First-principles data

crystal & functional & remark & result \\
\hline
InSb(110) [F$\bar{4}$3m] grown on HgCdTe$_2$(100) [P$\bar{4}$m2] [zincblende (110)], fit 2 & HSE06 & not checked against measurements & valence offset (film less substrate) 0.50 eV; conduction offset (film less substrate) 0.13 eV \\
Fm-3m CeO2(111) on R-3m Bi2GeTe4(0001) & r2SCAN+rVV10 with HSE06 band edges & - & valence offset (film less substrate) -2.18 eV \\